PBEsol run on Si: silicon with 2 Cu and 1 H added, in charge state −1, structure 11902f finished: energy relative to the starting structure = 0.45 eV